Calculated properties

Ni$_4$NbGe$_2$ (P4$_2$/mnm) by r2SCAN => interband ε2 (0.5 eV) 92, interband ε2 (0.75 eV) 55, interband ε2 (1 eV) 54, interband ε2 (1.25 eV) 34, interband ε2 (1.5 eV) 23, interband ε2 (2 eV) 18